First-principles data

Compound	Space group	Theory	Remark	Magnetic moment [μB per atom]
LiNdS₂ (lithium neodymium sulfide)	No. 51	r²SCAN	4f moments left out	0.00
Nb2WPd	Cmmm	r²SCAN	-	0.00
LiCo3Ge2O8	C2/m	r2SCAN+U	-	0.00
Li3Mn2Fe3O8	P2	r²SCAN	the magnetic order is undecided	0.00